{"formula": "Mo2S2TeSe", "sg": "P3m1, #156", "case": "neutral S vacancy (V_{S}) (site 4 of 4), 36-atom supercell, elemental reference states", "xc": "LDA", "remark": "doubtful: it includes the strain energy of another functional's geometry", "ΔEf [eV]": 3.80}